First-principles data

orthorhombic ThWB4 (Cmmm, orthorhombic) / DFT-r2SCAN (remark: metallic, and in good metals electrons carry most of the heat) / ratio of bulk to shear moduli (K/G): 1.17 / longitudinal sound velocity: 6.70 km s⁻¹ / speed of sound (transverse waves): 4.23 km s⁻¹ / average speed of sound: 4.66 km s⁻¹ / characteristic Debye temperature Θ: 616 K / minimal lattice thermal conductivity (k_min): 1.7 W/m-K
rhombohedral LaCr4Se8 (R-3m, rhombohedral) / DFT-r2SCAN / bulk elastic modulus: 48 GPa
Cu2HfTeSeS (C2/m) / r2SCAN shifted to the HSE06 gap / calculated absorption onset relative to the band gap: 0.25 eV / threshold energy for direct absorption of 10 per micrometer: 2.06 eV / α_direct at λ = 589 nm: 13 per μm / ideal solar cell efficiency for a 0.5 μm thick absorber with direct absorption only: 24.2 %
monoclinic MgNb4Se8 (C2/m, monoclinic) / DFT-r2SCAN / V/N: 22.3 Å³/atom
orthorhombic HfTa5 (Cmmm, orthorhombic) / DFT-r2SCAN / DOS(E_F): 1.47 per eV per atom
Ba4La2Cu6O13 (Fmmm) / DFT-r2SCAN / C11: 217 GPa / C12: 98.6 GPa / C13: 64.7 GPa / C22: 205 GPa / C23: 58.1 GPa / C33: 143 GPa
Sr2Ni3IrGe4 (P-4m2) / DFT-r2SCAN / magnetization: 0.017 T / degree of spin polarisation at the Fermi energy: 12 %
trigonal Rb3Mn2PdCl9 (P-3m1, trigonal) / r2SCAN+U+rVV10 / chlorine 3p occupation number per atom: 5.6 / centroid of the occupied Cl 3p PDOS (E_VBM = 0): -2.26 eV
monoclinic NiAuGa (C2/m, monoclinic) / DFT-r2SCAN / Im ε_inter at ħω = 3 eV: 15 / Im ε_inter at ħω = 5 eV: 6.5
RbAg2InBr6 (R3) / r2SCAN+rVV10 / electron eff. mass (ab plane): 0.33 m₀ / effective mass of electrons along the crystallographic c axis: 0.45 m₀
bct Sn (I4/mmm, tetragonal) / DFT-r2SCAN / plasma frequency ω_p: 11.35 eV / root mean square (RMS) electron velocity on the Fermi surface: 16.1 ×10⁵ m/s / ρ_0λ product: 6.24 ×10⁻¹⁶ Ω m² / minimum plasma energy ħω_p: 10.91 eV / maximum plasma energy ħω_p: 12.19 eV / ρλ product along the best axis: 5.46 ×10⁻¹⁶ Ω m²
monoclinic La4RuSb (P21/m, monoclinic) / DFT-r2SCAN / closest La–Ru contact distance: 2.68 angstrom / closest La–Sb contact distance: 3.32 angstrom
orthorhombic Cl (Cmce, orthorhombic) / r2SCAN+rVV10 / shortest Cl–Cl distance: 2.02 angstrom
Mg2P2Se6 (R-3) / r2SCAN+rVV10 / principal EFG component V_zz at the Se site: 47.0 ×10²¹ V/m² / EFG asymmetry parameter η at the Se site: 0.09
GaVF6 (R-3) / r2SCAN+U / V local moment: 1.55 μ_B
orthorhombic BiAlO3 (Pcca, orthorhombic) / DFT-r2SCAN / mean Bi Bader volume: 18.5 Å³ / mean Al Bader volume: 3.6 Å³ / mean O Bader volume: 14.9 Å³
rhombohedral Bi6TeO12 (R-3, rhombohedral) / DFT-r2SCAN / ratio of bulk to shear moduli (K/G): 2.73 / longitudinal sound velocity: 3.45 km s⁻¹ / speed of sound (transverse waves): 1.71 km s⁻¹ / average speed of sound: 1.92 km s⁻¹ / characteristic Debye temperature Θ: 229 K / minimal lattice thermal conductivity (k_min): 0.61 W/m-K
tetragonal Zr6IrPt (I4/mmm, tetragonal) / DFT-r2SCAN / spectral width of the hyperbolic regime: 0.00 eV / interband ε_2 averaged over 800–2500 nm: 53
triclinic V4O3F9 (P1, triclinic) / r2SCAN+U shifted to the HSE06 gap / index of refraction at 47° to the a-axis for a wavelength of 589 nm: 1.67 / n(589 nm) at 20° from c: 1.69 / index of refraction at 45° to the a-axis for a wavelength of 589 nm: 2.28
orthorhombic ScZr2Rh5 (Pbam, orthorhombic) / DFT-r2SCAN / real part ε_1 of the complex permittivity for 633 nm light: 4.2 / imaginary permittivity ε″ at 633 nm: 26
monoclinic EuGeBr4 (C2, monoclinic) / r2SCAN+rVV10 / absolute difference between majority- and minority-spin VBM energies: 2.62 eV / opposite-spin conduction band edge above the CBM: 0.01 eV
rhombohedral YCuGa2 (R-3m, rhombohedral) / DFT-r2SCAN / enthalpy of formation: -0.55 eV/atom
cubic Lu2Sn2O7 (Fd-3m, cubic) / DFT-r2SCAN / principal EFG component V_zz at the Lu site: -20.3 ×10²¹ V/m² / EFG asymmetry parameter η at the Lu site: 0.00 / modulus of the lutetium nuclear quadrupole coupling e²Qq/h: 1712 MHz / highest zero-field quadrupole resonance frequency of the Lu nuclei: 367 MHz / principal EFG component V_zz at the Sn site: 10.8 ×10²¹ V/m² / EFG asymmetry parameter η at the Sn site: 0.00
monoclinic C8H16Au2N8Zn (C2/m, monoclinic) / r2SCAN+rVV10 / m_h* along c: 0.16 m₀ / m_h* normal to the bc plane: 9.9 m₀ / b-axis hole mass m_h,b: 33 m₀